Within ωB97M-V//r²SCAN+rVV10 with a CCSD(T) cluster correction, the reaction SiH2Cl* + H* → SiH2* + HCl(g) (elimination from an adsorbed fragment; the group's Cl leaves with the other site's H, and its Si atom bonds to that site) at an atom of a step's edge and a top atom bonded to it (C-SiH2Cl and Si-H) on otherwise H-covered 4H-SiC(0001) with bilayer steps (2.62 nm² cell) (remark: not checked against measurements) is found to have a desorption energy of the gaseous product of 0.15 eV. Within RPBE//r²SCAN+rVV10, the reaction N-H* + SiH3(NSi2H6) → N-SiH2(NSi2H6)* + H2 (first ligand exchange) on β-Si3N4(0001) with 6.0 NH2 and 6.0 NH per nm² (1.50 nm² cell) (remark: not checked against measurements; includes a rearrangement after desorption) is found to have a desorption energy of the gaseous product of -0.20 eV. The reaction O-H* + Hf(NMe2)4 → O-Hf(NMe2)3* + HNMe2 (first ligand exchange) on TiN(111), with a full layer of O in the places of the next N, and H on one O in three (cell cross-section 0.93 nm² parallel to the surface) was studied in rev-vdW-DF2//r²SCAN+rVV10 (remark: not checked against measurements; includes a rearrangement after desorption; other bonds change too), where its desorption energy of the gaseous product equals -0.21 eV. Within rev-vdW-DF2//r²SCAN+rVV10, the reaction Si-H* + SiH(NMe2)3 → Si-SiH(NMe2)2* + HNMe2 (ligand exchange on a hydrogen-ended surface) on H:Si0.5Ge0.5(100)-2×1 (two H per dimer, one on each atom) (cell cross-section 1.22 nm² parallel to the surface) (remark: not checked against measurements; includes a rearrangement after desorption; one random arrangement of the alloy) is found to have a desorption energy of the gaseous product of -0.19 eV. Within rev-vdW-DF2//r²SCAN+rVV10, the etch step (*O)3Si(OCH3) + HF(g) + H2O(g) → (*O)2SiF(OCH3) + *OH + H2O(g) (HF breaking the Si-O back bond, with H2O as the proton's relay) on α-cristobalite SiO2(101) surface with 4.9 single silanols/nm² (computational cell spanning 1.63 nm² in the surface plane) (remark: not checked against measurements; a better way to the gas may need less; the product is barely a minimum) is found to have a desorption energy of the gaseous product of 0.54 eV. Within RPBE//r²SCAN+rVV10, the reaction CH3* + H* → CH4(g) (recombinative desorption) at two neighbouring rebonded atoms at a step's foot (Si-CH3 and Si-H) on (001)-oriented silicon with an otherwise bare 2×1 surface and rebonded SB step edges (cell cross-section 4.73 nm² parallel to the surface) (remark: not checked against measurements; other bonds change too; the steps were kept buckled, though a level form with spins is lower in some methods) is found to have a desorption energy of the gaseous product of -0.04 eV. The etch step *NbOF2 + *F → NbOF3(g) (the Nb is an adatom, and takes F from the terrace) on (110) surface of niobium carrying 0.8 F per nm² on the terrace (simulation cell with a 1.23 nm² cross-section parallel to the surface) was studied in RPBE//r²SCAN+rVV10 (remark: not checked against measurements), where its desorption energy of the gaseous product equals 1.23 eV and its desorption energy of the gaseous product (from its lowest adsorbed form found) equals 1.65 eV. Within rev-vdW-DF2//r²SCAN+rVV10, the etch step *IrBr2 + *Br → IrBr3(g) (the Ir is an adatom, and takes Br from the terrace) on (111) surface of iridium carrying 3.9 Br per nm² on the terrace (simulation cell with a 1.02 nm² cross-section parallel to the surface) (remark: not checked against measurements; a structure isn't fully relaxed; its electronic state is in doubt; the open-shell product is less sure) is found to have a desorption energy of the gaseous product (from its lowest adsorbed form found) of 4.68 eV. The etch step *OH + *OH → *O + H2O(g) (H2O forming from OH and a neighbouring OH; once the site has reacted with 2 HBr) on bare TiO2-terminated tetragonal SrTiO3(001) (simulation cell with a 1.21 nm² cross-section parallel to the surface) was studied in rev-vdW-DF2//r²SCAN+rVV10 (remark: not checked against measurements; a better way to the gas may need less), where its desorption energy of the gaseous product equals 1.08 eV. Within rev-vdW-DF2//r²SCAN+rVV10, the reaction H* + H* → H2(g) (recombinative desorption) at neighbouring atoms of two dimers in one row (Si-H and Sn-H) on (001)-(2×1) surface of Si, clean away from the reaction site (cell cross-section 2.36 nm² parallel to the surface) (remark: not checked against measurements; a state with two lone dangling bonds may have a lower, spin-polarized form; includes a rearrangement after desorption) is found to have a desorption energy of the gaseous product of -0.23 eV. The etch step *Ru + *Br → RuBr(g) (the Ru is an adatom, and takes Br from the terrace) on Ru(0001) with 1.0 Br per nm² on its terrace (1.01 nm² cell) was studied in RPBE//r²SCAN+rVV10 (remark: not checked against measurements; a structure isn't fully relaxed; its electronic state is in doubt; the open-shell product is less sure), where its desorption energy of the gaseous product equals 4.26 eV. Within rev-vdW-DF2//r²SCAN+rVV10, the etch step *MoBr3 + *Br → MoBr4(g) (the Mo is an adatom, and takes Br from the terrace) on (110) surface of molybdenum carrying 0.9 Br per nm² on the terrace (simulation cell with a 1.12 nm² cross-section parallel to the surface) (remark: not checked against measurements; the open-shell product is less sure) is found to have a desorption energy of the gaseous product (from its lowest adsorbed form found) of 6.39 eV. Within RPBE//r²SCAN+rVV10, the reaction O-Sn(NMe2)3* + H2O → O-Sn(NMe2)2(OH)* + HNMe2 (co-reactant's ligand exchange; following O-H* + Sn(NMe2)4 → O-Sn(NMe2)3* + HNMe2; the grafted Sn is bonded to one O and one OH of the surface) on hydroxylated rutile SnO2(110), with 4.7 terminal OH and 4.7 bridging OH per nm² (1.29 nm² cell) (remark: not checked against measurements; includes a rearrangement after desorption; other bonds change too; sensitive to the slab's thickness) is found to have a desorption energy of the gaseous product of -1.66 eV. The etch step *GaCl + *N + HF(g) + HF(g) → *GaCl-F + *N-H + HF(g) (HF splitting its H-F bond over GaCl and N, with a second HF as the proton's relay) on GaN(0001), with three Cl for every four top Ga atoms (N site, starting N-Ga bonds (Å): 1.93, 1.94, 1.95, 1.98, cell 1.05 nm²) was studied in HSE06-D3(BJ)//r²SCAN+rVV10 (remark: not checked against measurements; a better way to the gas may need less; other bonds change too; the polar slab has an unscreened field; the product isn't quite the equation's), where its desorption energy of the gaseous product equals 0.02 eV. Within ωB97M-V//r²SCAN+rVV10, the reaction Ru(cymene)(chd) → Ru(cymene)* + chd (Ru(cymene)(chd) = (1,3-cyclohexadiene)(p-cymene)ruthenium) on a-Al2O3 (7.2 OH/nm²) (cell footprint 1.11 nm²) (remark: not checked against measurements; one patch of a glass that a learned potential made; other bonds change too; the adsorbed product is no minimum; the slab has a lower form) is found to have a desorption energy of the gaseous product of 1.01 eV. Within rev-vdW-DF2//r²SCAN+rVV10, the reaction CH3* + H* → CH4(g) (recombinative desorption) at two neighbouring top atoms (Ga-CH3 and Ga-H) on otherwise H-terminated GaN(0001) with one Si atom substituted at the nearest equivalent top-layer site not bonded to the reaction site (H on 3 of every 4 surface atoms, 1.05 nm² slab cell) (remark: not checked against measurements; includes a rearrangement after desorption; its electronic state is in doubt) is found to have a desorption energy of the gaseous product of -0.13 eV. Within rev-vdW-DF2//r²SCAN+rVV10, the etch step (*Ge)GeF3 + HF(g) → *GeH + GeF4(g) (HF breaking the last Ge-Ge back bond; once the site has reacted with 2 HF) on (111)-oriented germanium in which every top surface atom carries one H atom (computational cell spanning 1.25 nm² in the surface plane) (remark: not checked against measurements; a better way to the gas may need less; may include the relief of strain in an etched pit; other bonds change too; the product probably lies well above its usual form) is found to have a desorption energy of the gaseous product of 0.28 eV. The etch step *OH + *OH → *O + H2O(g) (H2O forming from OH and a neighbouring OH; once the site has reacted with 2 HCl) on bare amorphous HfO2 (1.19 nm² cell) was studied in RPBE//r²SCAN+rVV10 (remark: not checked against measurements; a better way to the gas may need less; one patch of a glass that a learned potential made), where its desorption energy of the gaseous product equals 0.46 eV. Within HSE06-D3(BJ)//r²SCAN+rVV10, the etch step *TiF2 + *O + HF(g) + HF(g) → *TiF2-F + *O-H + HF(g) (HF splitting its H-F bond over TiF2 and O, with a second HF as the proton's relay) on fluorinated rutile TiO2(110) surface with 5.2 terminal and 5.2 bridging F atoms per nm² (site with one Ti having initial d(Ti–O) = 1.86, 1.90, 1.90, 2.02 Å and d(Ti–F) = 1.97, 1.97 Å, cell area 1.15 nm²) (remark: not checked against measurements; a better way to the gas may need less; sensitive to the slab's thickness; the surface is metastable, as it has a lower form) is found to have a desorption energy of the gaseous product of 0.30 eV. The reaction O-H* + ZrCp(NMe2)3 → O-Zr(C5H5)(NMe2)2* + HNMe2 (first ligand exchange) on hydroxylated monoclinic ZrO2(001), with 7.5 bridging OH per nm² (1.07 nm² cell) was studied in ωB97M-V//r²SCAN+rVV10 (remark: not checked against measurements; includes a rearrangement after desorption), where its desorption energy of the gaseous product equals -0.21 eV. The etch step *OH + *OH → *O + H2O(g) (H2O forming from OH and a neighbouring OH; once the site has reacted with 2 HCl) on bare (100) surface of MgO (computational cell spanning 1.41 nm² in the surface plane) was studied in RPBE//r²SCAN+rVV10 (remark: not checked against measurements; includes a rearrangement after desorption), where its desorption energy of the gaseous product equals -0.41 eV. Within HSE06-D3(BJ)//r²SCAN+rVV10, the reaction NH3(g) + CH3* → NH2* + CH4(g) (exchange with a surface group; the molecule's H atom bonds to the surface group's C atom, and the rest of the molecule stays on the surface) at a surface Ga atom on (0001) surface of Al0.25Ga0.75N, hydrogen-terminated away from the reaction site (θ_H = 0.75 ML, neighbouring Ga site occupied by H, cell area 1.04 nm²) (remark: not checked against measurements; includes a rearrangement after desorption; one random arrangement of the alloy) is found to have a desorption energy of the gaseous product of -0.06 eV.